First-principles data

We ran DFT-r2SCAN on the (112) face of AgCuHgSiS₄ (space group I-4) (top layer half a layer of S, then 2 S and, on the other side, top layer half a layer of S, then S and AgCuHgSi) and found that its mean surface energy is 0.53 J/m² and its mean tensile surface stress averaged over directions is 0.3 N/m.
When the (100) face of HfNiCuIn (space group F-43m) (top layer half a layer of NiCu, then HfIn) is calculated with DFT-r2SCAN, the mean surface energy is 2.06 J/m² and the mean tensile surface stress averaged over directions is 1.8 N/m.
We ran DFT-r2SCAN on the (001) face of LaCoAsN (space group P4/nmm) (top layer As, then 2 Co and, on the other side, top layer La, then N) and found that its mean surface energy is 0.97 J/m² and its mean tensile surface stress averaged over directions is 2.0 N/m.
When the (100) face of Ca₄YIn₅ (space group P4/mmm) (top layer Ca₄Y, then 5 In and, on the other side, top layer 5 In, then Ca₄Y) is calculated with DFT-r2SCAN, the mean surface energy is 0.98 J/m² and the mean tensile surface stress averaged over directions is 0.5 N/m.
When the (10-11) face of Sr₂CaO₃ (space group P-3m1) (top layer half a layer of Sr, then O and Sr and, on the other side, top layer half a layer of Sr, then O and Ca) is calculated with DFT-r2SCAN, the mean surface energy is 0.98 J/m², the filled surface states above valence top is 0.17 eV, the empty surface states below conduction bottom is 1.19 eV and the mean tensile surface stress averaged over directions is 0.9 N/m.
We ran DFT-r2SCAN on the (001) surface of RuIn3 (space group P42/mnm) (ending in In over In and, on the other side, ending in RuIn over In) and found that its mean surface energy is 1.29 J/m² and its mean tensile surface stress averaged over directions is 0.9 N/m.
When the (111) surface of Mn2TaAl (space group Fm-3m) (ending in Ta over Mn and, on the other side, ending in Mn over Al) is calculated with DFT-r2SCAN, the mean surface energy is 2.41 J/m² and the mean tensile surface stress averaged over directions is 1.6 N/m.
We ran DFT-r2SCAN on the (011) face of TbCoC₂ (space group Amm2) (top layer Tb, then C and, on the other side, top layer Co, then C) and found that its mean surface energy is 2.39 J/m² and its mean tensile surface stress averaged over directions is 1.2 N/m.
We ran DFT-r2SCAN on the (001) surface of SrPdSnGe2 (space group I4mm) (ending in half a plane of Sr over Sn and, on the other side, ending in half a plane of Sr over Pd) and found that its mean surface energy is 0.85 J/m² and its mean tensile surface stress averaged over directions is 0.3 N/m.
We ran DFT-r2SCAN on the (10-11) surface of Ba6PdCu (space group P-31c) (ending in Ba over Ba and Cu and, on the other side, ending in Ba over Ba, Ba and Pd) and found that its mean surface energy is 0.41 J/m² and its mean tensile surface stress averaged over directions is 0.1 N/m.
When the (101) face of Nd₃ReO₇ (space group Cmcm) (top layer O, then O and O) is calculated with DFT-r2SCAN, the mean surface energy is 0.98 J/m² and the mean tensile surface stress averaged over directions is 0.7 N/m.
We ran DFT-r2SCAN on the (110) surface of ZrCr2 (space group I41/amd) (ending in Zr over 2 Cr and, on the other side, ending in 2 Cr over Zr) and found that its mean surface energy is 2.08 J/m² and its mean tensile surface stress averaged over directions is 0.8 N/m.
When the (100) face of Y₂CoB₁₀ (space group Pbam) (top layer half a layer of YB₂, then B and, on the other side, top layer half a layer of YB₂, then YB₂) is calculated with DFT-r2SCAN, the mean surface energy is 2.54 J/m² and the mean tensile surface stress averaged over directions is 1.5 N/m.
We ran DFT-r2SCAN on the (001) face of Ca₅Zn₄ (space group C2/m) (top layer Ca, then CaZn and, on the other side, top layer CaZn, then CaZn, CaZn and CaZn) and found that its mean surface energy is 0.63 J/m² and its mean tensile surface stress averaged over directions is 0.9 N/m.
We ran DFT-r2SCAN on the (100) face of Fe₁₃Ge₃ (space group Pm-3m) (top layer Fe₂Ge₂, then 4 Fe and, on the other side, top layer 4 Fe, then Fe₃Ge) and found that its mean surface energy is 1.86 J/m² and its mean tensile surface stress averaged over directions is 2.0 N/m.
When the (111) face of TbCu₄Ag (space group F-43m) (top layer 3 Cu, then Ag and, on the other side, top layer Tb, then Cu) is calculated with DFT-r2SCAN, the mean surface energy is 1.51 J/m² and the mean tensile surface stress averaged over directions is 1.5 N/m.
When the (0001) face of La₂Pd₃AuSn₂ (space group P3m1) (top layer Au, then La and, on the other side, top layer Sn, then Pd) is calculated with DFT-r2SCAN, the mean surface energy is 0.99 J/m² and the mean tensile surface stress averaged over directions is 1.0 N/m.
We ran DFT-r2SCAN on the (001) face of Ti₅NbBi₂ (space group P-4m2) (top layer Bi, then 2 Ti and, on the other side, top layer Ti, then Bi) and found that its mean surface energy is 1.46 J/m² and its mean tensile surface stress averaged over directions is 1.4 N/m.
When the (001) surface of In4As3P (space group Pmm2) (ending in In over 2 As and, on the other side, ending in In over AsP) is calculated with r2SCAN+rVV10, the mean surface energy is 0.98 J/m² and the mean tensile surface stress averaged over directions is 0.6 N/m.
When the (210) face of InAl₃Sb₄ (space group P-43m) (top layer Sb, then InAl and, on the other side, top layer Sb, then 2 Al) is calculated with r2SCAN+rVV10, the mean surface energy is 0.88 J/m², the empty surface states below conduction bottom is 0.53 eV and the mean tensile surface stress averaged over directions is 1.5 N/m.
We ran DFT-r2SCAN on the (100) face of La₂RuIr₃P₄ (space group P-4m2) (top layer LaRuIrP₂, then LaIr₂P₂ and, on the other side, top layer LaIr₂P₂, then LaRuIrP₂) and found that its mean surface energy is 1.28 J/m² and its mean tensile surface stress averaged over directions is 2.7 N/m.
We ran DFT-r2SCAN on the (100) face of LaAg₈Al₄ (space group I4/mmm) (top layer half a layer of Ag, then Ag and 4 Al and, on the other side, top layer half a layer of Ag, then LaAg₄) and found that its mean surface energy is 1.15 J/m² and its mean tensile surface stress averaged over directions is 1.2 N/m.
When the (001) face of Sr₂AuGa₇ (space group P4mm) (top layer half a layer of Sr, then Ga, 2 Ga and Au and, on the other side, top layer half a layer of Sr, then Ga) is calculated with DFT-r2SCAN, the mean surface energy is 1.03 J/m² and the mean tensile surface stress averaged over directions is 0.4 N/m.
When the (10-11) face of BaTiSe₃ (space group P6₃/mmc) (top layer half a layer of Se, then Ti and, on the other side, top layer half a layer of Se, then BaSe) is calculated with r2SCAN+rVV10, the mean surface energy is 0.51 J/m² and the mean tensile surface stress averaged over directions is 0.8 N/m.